Simulation summary

formula, space group, functional, result
Li1 O6 U1 V1, "P-1, no. 2", r²SCAN, quadrupole coupling size (V) 2.70 MHz; highest NQR line (V) 0.572 MHz
Sr2CuAu4Al3, P-4m2, r²SCAN, quadrupole coupling size (Cu) 13.6 MHz; highest NQR line (Cu) 6.79 MHz
Ru5 Si2 Zn1 Zr2, "P4/mbm, no. 127", r²SCAN, quadrupole coupling size (Zn) 4.01 MHz; highest NQR line (Zn) 1.20 MHz; field gradient Vzz (Si) 0.98 ×10²¹ V/m²; field gradient's asymmetry (Si) 0.03
hexagonal lanthanum oxysulphide, -, r²SCAN, quadrupole coupling size (O) 0.648 MHz; highest NQR line (O) 0.194 MHz; field gradient Vzz (S) 1.16 ×10²¹ V/m²; field gradient's asymmetry (S) 0.00; quadrupole coupling size (S) 1.95 MHz; highest NQR line (S) 0.975 MHz
Cu1 N1 Se1 Sr2, "P4/mmm, no. 123", r²SCAN, quadrupole coupling size (Cu) 50.6 MHz; highest NQR line (Cu) 25.3 MHz; field gradient Vzz (N) 4.42 ×10²¹ V/m²; field gradient's asymmetry (N) 0.00; quadrupole coupling size (N) 2.18 MHz; highest NQR line (N) 1.64 MHz
Hf2TiNbO, P4/mmm, r²SCAN, quadrupole coupling size (Ti) 7.37 MHz; highest NQR line (Ti) 1.58 MHz; field gradient Vzz (Nb) 0.92 ×10²¹ V/m²; field gradient's asymmetry (Nb) 0.00; quadrupole coupling size (Nb) 7.15 MHz; highest NQR line (Nb) 1.19 MHz
C6H18N2O6S2Zn, C2/c, r2SCAN+rVV10, quadrupole coupling size (Zn) 7.89 MHz; highest NQR line (Zn) 2.37 MHz; field gradient Vzz (S) -21.0 ×10²¹ V/m²; field gradient's asymmetry (S) 0.13; quadrupole coupling size (S) 35.3 MHz; highest NQR line (S) 17.7 MHz
C12H9ClMnN8, "P-1, no. 2", r2SCAN+rVV10, quadrupole coupling size (Cl) 69.7 MHz; highest NQR line (Cl) 34.9 MHz
Sc2BiS, R3m, r²SCAN, quadrupole coupling size (S) 2.62 MHz; highest NQR line (S) 1.31 MHz
Br2 Lu1 S2 Sc1, "Pmm2, no. 25", r2SCAN+rVV10, quadrupole coupling size (Sc) 4.02 MHz; highest NQR line (Sc) 0.815 MHz
Ti2Mn3Al, P63/mmc, r²SCAN, quadrupole coupling size (Mn) 24.2 MHz; highest NQR line (Mn) 7.21 MHz; field gradient Vzz (Al) -1.68 ×10²¹ V/m²; field gradient's asymmetry (Al) 0.10; quadrupole coupling size (Al) 5.95 MHz; highest NQR line (Al) 1.78 MHz
As2 Ba1 Ca1 Pt2, "P-3m1, no. 164", r²SCAN, quadrupole coupling size (Ca) 0.581 MHz; highest NQR line (Ca) 0.125 MHz; field gradient Vzz (As) -8.38 ×10²¹ V/m²; field gradient's asymmetry (As) 0.00; quadrupole coupling size (As) 63.0 MHz; highest NQR line (As) 31.5 MHz
Cs1 F9 V3, "P6/mmm, no. 191", r2SCAN+U, quadrupole coupling size (V) 6.54 MHz; highest NQR line (V) 1.39 MHz
Ba2 F2 O2, "C2/m, no. 12", r²SCAN, quadrupole coupling size (O) 18.4 MHz; highest NQR line (O) 5.51 MHz; field gradient Vzz (F) 0.54 ×10²¹ V/m²; field gradient's asymmetry (F) 0.80
Ag1 Ca1 Sr1, "Pnma, no. 62", r²SCAN, quadrupole coupling size (Ca) 0.751 MHz; highest NQR line (Ca) 0.158 MHz; field gradient Vzz (Ag) -2.45 ×10²¹ V/m²; field gradient's asymmetry (Ag) 0.71
Ag2 La1 Sr1, "Amm2, no. 38", r²SCAN, quadrupole coupling size (La) 19.1 MHz; highest NQR line (La) 4.04 MHz